KScSiS4 (P2_1, #4)
functional: r2SCAN
EFG tensor eigenvalue Vzz for K: 0.94 ×10²¹ V/m²
asymmetry parameter of the electric field gradient at K: 0.71
K quadrupolar coupling constant CQ (absolute value): 1.37 MHz
highest pure quadrupole resonance frequency of potassium: 0.741 MHz
EFG tensor eigenvalue Vzz for Sc: 2.34 ×10²¹ V/m²
asymmetry parameter of the electric field gradient at Sc: 0.72

YMg2Pd9 (R-3m, #166)
functional: r2SCAN
EFG tensor eigenvalue Vzz for Y: 8.25 ×10²¹ V/m²
asymmetry parameter of the electric field gradient at Y: 0.00
EFG tensor eigenvalue Vzz for Mg: 0.14 ×10²¹ V/m²
asymmetry parameter of the electric field gradient at Mg: 0.00
Mg quadrupolar coupling constant CQ (absolute value): 0.684 MHz
highest pure quadrupole resonance frequency of magnesium: 0.205 MHz